Formula  System  Theory  Remark  C_Q(⁶⁷Zn) [MHz]
InGaZnO4 in a low-density amorphous state at 5.24 g/cm³  Zn atom (bonded to 4 O and 1 H; to 5 O without the defect; 2.02 Å from the defect) at an O vacancy holding two H (charge +2; as one H on metal and a hydroxyl; the missing O was bonded to 2 In and 2 Zn; nearest metals Zn at 1.9 Å, Zn at 2.0 Å, In at 2.3 Å, In at 2.7 Å and Ga at 3.5 Å)  HSE06 on r2SCAN geometries  such values missed their lab check; a learned potential made the glass  39.8